First-principles data

quaternary Heusler MnCoNiSn (F-43m) by r²SCAN -> color coordinate L* 73, CIELAB a* 6, yellowness (b*) 8, CIELAB chroma C* 10